Simulation summary

Crystal, Space group, System, Functional, Remark, Result
amorphous InGaO_x (In/Ga = 1/2), -, "H atom (of a hydroxyl; nearest O at 0.985 and 1.82 Å; its O has Ga at 1.95 Å (which has 5 O), In at 2.21 Å (5 O)) at interstitial H (charge -1; as a hydroxyl; nearest metals Ga at 2.4 Å, Ga at 2.6 Å, In at 2.6 Å, Ga at 2.7 Å and In at 3.0 Å)", HSE06 on r2SCAN geometries, "such values missed their lab check, which had only other elements; a learned potential made the glass; metals trap two of the electrons, and in HSE06 such forms are almost never as stable as charge +1", quadrupolar coupling C_Q(²H) 0.232 MHz; quadrupole asymmetry parameter η 0.05
amorphous GaZnO_x (Ga/Zn = 2/1), -, "Ga atom (bonded to 4 O; 3.25 Å from the defect) (the higher in coupling of 2 such) at an O vacancy holding two H (charge 0; as two H on metals; the missing O was bonded to 2 Ga and 1 Zn; nearest metals Ga at 2.0 Å, Zn at 2.0 Å, Ga at 2.3 Å, Ga at 3.2 Å and Ga at 3.2 Å)", LAK on r2SCAN geometries, such values missed their lab check; a learned potential made the glass, quadrupole interaction constant C_Q of the ⁷¹Ga nucleus 24.6 MHz
"ZrSSe (S-Zr-Se upward) on ZrS2, AbC BaC stacked heterobilayer", -, "stacking notation starts at the bottom, capitals mark anions, common in-plane lattice imposed on the layers", rev-vdW-DF2, not checked against measurements; sensitive to the choice of valence shells, relative energy ΔE (reference: AbC AcB stacking) -1.14 meV per unit cell; interlayer gap Δz between the interfacial atomic planes 2.986 Å
amorphous InGaO_x (In/Ga = 2/1), -, "O atom (bonded to 2 In and 2 Ga; 3.75 Å from the defect) at an O vacancy holding two H (charge +2; as one H on metal and a hydroxyl; the missing O was bonded to 1 In and 2 Ga; nearest metals Ga at 1.8 Å, Ga at 2.0 Å, In at 2.6 Å, In at 3.3 Å and In at 3.3 Å)", r2SCAN, such values missed their lab check; a learned potential made the glass; includes a lasting rearrangement of the glass, ¹⁷O QCC (C_Q) -2.95 MHz; quadrupole asymmetry parameter η 0.61
alpha-quartz SiO2, P3221, "fluorine–zirconium complex (F_i–Zr_Si), charge 0, spin 1/2, about C1 symmetry, nucleus: F with 1 O at 2.05 Å, 1 Zr at 2.07 Å and 1 Si at 2.34 Å, part of the defect, 2.05 Å from the atom with the most spin", PBEsol on HSE06 geometries, -, atomic spin population (Voronoi partitioning) 0.255 electrons
4H-SiC, P63mc, "complex of a vanadium-on-silicon substitution and a sulfur-on-carbon substitution, 4H polytype, charge +1, spin 1, on the quasi-cubic site of C and the quasi-cubic site of Si, about C3v symmetry, nucleus: Si with 4 C at 1.85 to 1.93 Å, 2.71 Å from the atom with the most spin, mean of 3 alike", PBEsol on HSE06 geometries, -, atomic spin population (Voronoi partitioning) 0.025 electrons
β-Si3N4, -, "rhodium-on-silicon substitution (Rh_Si), charge -1, spin 1, about C1 symmetry, nucleus: N with 2 Si at 1.67 to 1.68 Å and 1 Rh at 1.91 Å, 1.91 Å from the atom with the most spin", HSE06, -, smallest-magnitude principal value of the ¹⁴N hyperfine tensor 2.82 MHz; principal component of A(¹⁴N) with the second-largest magnitude 7.89 MHz; A(¹⁴N) principal value (largest in magnitude) 12.7 MHz; core contribution to A_iso(¹⁴N) -4.26 MHz
entrance-channel complex of the gas-phase MoO2Cl2 + CH3SH → MoO2(CH3S)Cl + HCl protolysis, -, singlet state, r2SCAN-D4//ωB97X-D3(BJ), not checked against measurements, ΔH(298 K) relative to separated reactants -34.9 kJ/mol
Si DB backed by three Si atoms near the Si(001)/HfSiO4 interface, -, "0.5 Å into the Si from interface 2, the lower (001) face of Si against HfSiO4, total charge -1, reaction: Si-H → H in one of that atom's back bonds", r2SCAN + transition-state theory with a kT/h prefactor, "one path at one site in one model; a carrier stays in the bands, so the reacting atoms have another charge; the same calculation in HSE06 missed its lab check", log10(kf/s⁻¹) with zero-point energy correction at 125 °C -6.4; log10(kf/s⁻¹) with zero-point energy correction at 400 °C 1.7
reaction Co(iPr-dad)2(g) + Si2Cl6(g) + H2(g) → CoSi2(s) + 6 C2H4(g) + 4 HCN(g) + 6 HCl(g), -, "iPr-dad: 1,4-diisopropyl-1,4-diazabutadiene", r2SCAN+rVV10//rev-vdW-DF2, "this method missed its lab check, putting depositions too far uphill", "electronic energy change of the reaction, ΔE 15.48 eV; reaction free energy at 200 °C with each gas at 1 bar 4.44 eV; reaction free energy at 300 °C with each gas at 1 bar 2.41 eV; reaction free energy at 400 °C with each gas at 1 bar 0.39 eV"
SiH2CH3 on Co/Si-terminated CoSi(100) with 1.3 iPr-amd nm⁻² preadsorbed, -, "1.56 nm² cell, iPr-amd: N,N'-diisopropylacetamidinate", RPBE//rev-vdW-DF2, the same calculation in rev-vdW-DF2 missed its lab check on clean surfaces; the clean surface's cell may differ in width, weakening of adsorption relative to the clean surface (positive if weaker) 0.22 eV
gas-phase reaction of TaBr5 with (CH3)3CNH2 to form Ta((CH3)3CNH)Br4 by proton transfer and HBr elimination, -, -, r2SCAN-D4//ωB97X-D3(BJ), the same calculation in ωB97M-V missed its lab check on transition metals' reaction enthalpies, ΔrH(298 K) 16.7 kJ/mol
H diffusion along the coincidence interface of Ru(0001) with bcc Ta(110), -, "coincidence lattice with 6:5 surface cells, θ = 19.5°, ε(Ta) = 0.2%, -1.8%", r2SCAN, this method missed its lab check; an idealized interface; the defect probably lies lower away from the interface; a lower state lies just beyond the searched zone, energy of H in the interstitial position above its ground-state configuration there 0.00 eV
gaseous Rh(iPr-amd)(C2H4)⁻, -, "doublet, anion of: (N,N'-diisopropylacetamidinato)(ethylene)rhodium", ωB97X-D3(BJ), -, "Rh Hirshfeld charge 0.16 e; Hirshfeld partial charge of the N,N'-diisopropylacetamidinate (amd) ligand -0.60 e; Hirshfeld fragment charge q(C2H4) -0.56 e; spin population (Hirshfeld) of the rhodium atom 0.99; Hirshfeld spin population on the N,N'-diisopropylacetamidinato ligand 0.04; Hirshfeld spin population on the coordinated ethylene -0.03"
reaction Ru(dmbd)(CO)3* → Ru(CH3C(CH2)C(CH2)CH2)(CO)3* + H* on Al-terminated RuAl(100) precovered with 1.9 CH3CH(CH2)CH3 per nm², -, "1.61 nm² cell, dmbd: 2,3-dimethylbutadiene", optB88-vdW//rev-vdW-DF2, the same calculation in rev-vdW-DF2 missed its lab check on clean surfaces' barriers; DFT didn't follow the whole path; it binds differently on the clean surface, "TS energy shift, covered minus clean surface, gas-referenced 0.32 eV"
perovskite SrZrO3 with 1 Bi for Sr and 1 K for Sr in 8 formula units, -, "lowest arrangement found, stress-free, space group P1, pseudocubic axes a ≤ b ≤ c", PBEsol, "the same calculation in r2SCAN+rVV10 missed its lab check; functionals give different space groups; the cell is polar, so this may be a frozen ferroelectric's response", soft-mode frequency (E ∥ a) 37 cm^-1; soft TO mode frequency for E ∥ b 37 cm^-1; soft-mode frequency ωs in the c direction 37 cm^-1; ratio of the soft-mode dielectric strength to the ionic permittivity along a 0.17; soft-mode fraction of the ionic dielectric constant along b 0.36; fraction of the c-axis ionic permittivity due to the soft mode 0.11